First-principles data

Compound, Symmetry, Case, experiment, Theory, Calculated E_gap [eV]
ordered Mg0.5Zn2.5BN3, I4/mmm, -, -, HSE06, 0.0
ordered Mg0.5Cd0.5S, R3m, "(11-20) facet, slab thickness = 10.2 Å", -, HSE06, 3.2
silver indium selenide (AgInSe2), Pna21, "(100) facet, slab thickness = 7.3 Å", bulk AgInSe2 (I-42d): band gap 1.23 eV (approximate), r2SCAN, 1.5
AgZnGa, I4mm, "(110) facet, slab thickness = 12.2 Å", -, HISS, 0.0
Pb2CdSnTe4, P4/mmm, -, -, HSE06, 0.0
ordered Re3Fe3Al0.5Ga1.5, Fmm2, -, -, PBEsol+DMFT, 0.0
BaPbZr2O6, Imm2, -, -, PBEsol, 3.4
TlHClBr, Cm, "(010) facet, slab thickness = 12.5 Å", -, HSE06, 4.4
TaPt2Se5Te, Cm, -, -, r2SCAN+D3(BJ), 0.0
ordered KAuSe0.25S1.75, Imm2, -, -, HSE06, 2.1
Sc2Ru3Al, Cmmm, "(010) surface, 19.7 Å film", -, r2SCAN+SOC, 0.0
MnFe3CoNi, P4mm, "(110) facet, slab thickness = 5.2 Å", -, HSE06, 0.0
ordered Al0.5Ga0.5SbO4, P2, -, -, DD-r2SCANH, 4.6
Ti2NbMn3, P4/mmm, -, -, revTPSS, 0.0
LaSc2Al2, P4/mbm, "(100) facet, slab thickness = 17.0 Å", -, r2SCAN+D3(BJ)-ATM+SOC, 0.0
ScBi2S4Cl, C2/m, "(010) facet, slab thickness = 9.8 Å", -, HISS, 2.1
MgPbP2, I-42d, -, -, PBEsol+D3(BJ), 0.5
Li2NiO3, C2/m, "(010) facet, slab thickness = 12.6 Å", -, r2SCAN, 0.2
ordered Ba0.5Ca0.5S, P63/mmc, "(11-20) facet, slab thickness = 6.2 Å", -, HSE06, 2.7
Sn3Si2C, Cm, -, -, r2SCAN, 0.0
ScAlN2, P3m1, "(11-20) surface, 8.3 Å film", -, SCAN, 2.7
NbCo2B2, Cmc21, "(010) facet, slab thickness = 9.5 Å", -, PBEsol, 0.0
Sc3NiZn2, P4/mmm, "(101) surface, 12.3 Å film", -, HSE06, 0.0
Sc3InBi2O4, Amm2, -, -, r2SCAN, 0.0